| Compound | Space group | System | Theory | Result |
|---|---|---|---|---|
| Sb2Te3 | No. 12 | free carriers (electrons) | HSE06+SOC | thermoelectric power at 600 K and a carrier density of 1e+18 cm⁻³ -307 uV/K; thermoelectric power at 600 K and a carrier density of 1e+19 cm⁻³ -296 uV/K; thermoelectric power at 600 K and a carrier density of 1e+20 cm⁻³ -129 uV/K; thermoelectric power at 600 K and a carrier density of 1e+21 cm⁻³ -41 uV/K |
| NaAsF6 | Fm-3m | electrons | r²SCAN+SOC | thermoelectric power at 600 K and a carrier density of 1e+18 cm⁻³ -567 uV/K; thermoelectric power at 600 K and a carrier density of 1e+19 cm⁻³ -370 uV/K; thermoelectric power at 600 K and a carrier density of 1e+20 cm⁻³ -184 uV/K; thermoelectric power at 600 K and a carrier density of 1e+21 cm⁻³ -54 uV/K |
| MgB9N | No. 166 | - | r2SCAN meta-GGA | minimum B–N interatomic distance 1.52 Å; NN B–B separation 1.69 Å; minimum Mg–N interatomic distance 2.09 Å |
| ilmenite SnTiO3 | - | T/K = 300 | r²SCAN+rVV10 | frequency below which phonons contribute 50% of κ_L in 100 nm grains 55 cm-1; frequency below which phonons contribute 90% of κ_L in 100 nm grains 245 cm-1 |
| NbGaO4 | No. 30 | - | r2SCAN meta-GGA | static dielectric constant κ 25.6 |
| TaTi7N8 | No. 225 | - | PBEsol+SOC | ω_p 7.7 eV; root-mean-square Fermi velocity 0.73 ×10⁶ m/s; electron–phonon coupling-weighted log-average phonon energy ħω_log 31 meV; root-mean-square phonon energy ħω_2 weighted by electron–phonon coupling 40 meV; product λ⟨ω²⟩ of electron-phonon coupling strength and mean-square phonon energy 1300 meV²; phonon energy ħω where cumulative λ(ω) reaches λ/2 27 meV |
| orthorhombic inverse perovskite Sr3SiO | - | - | HSE06+SOC | σ/τ at zero doping and T = 600 K 0.0043 ×10¹⁸ per Ω m s; σ/τ at zero doping and T = 900 K 0.085 ×10¹⁸ per Ω m s |
| BiNiO5As | No. 2 | - | r²SCAN+U | u_rms(As) along a at 298 K 0.075 Å; As rms displacement from equilibrium along b, ⟨u_b²⟩^(1/2), at 298 K 0.072 Å; root-mean-square displacement of arsenic along the c axis at 298 K 0.067 Å; u_rms(O) along a at 298 K 0.092 Å; O rms displacement from equilibrium along b, ⟨u_b²⟩^(1/2), at 298 K 0.097 Å; root-mean-square displacement of oxygen along the c axis at 298 K 0.091 Å |
| AlGaInSb3 | No. 44 | - | r²SCAN+rVV10 | c_V(298 K) 0.245 J/g·K |
| Nd2O2Te | No. 139 | T/K = 600 | r2SCAN meta-GGA | median velocity of phonons carrying heat along the worst-conducting direction 1.8 km/s; median relaxation time of heat-carrying phonons along the lowest-κ direction 6.2 ps |
| cubic Laves phase Al2La | No. 227 | - | r2SCAN meta-GGA | main Raman peak position 108 cm-1 |
| MgAl10O16 | R3m | - | r2SCAN meta-GGA | (s11 + s12) at T = 0 K 2.08 1/TPa; S13 at 0 K -0.54 1/TPa; S33 at 0 K 2.94 1/TPa |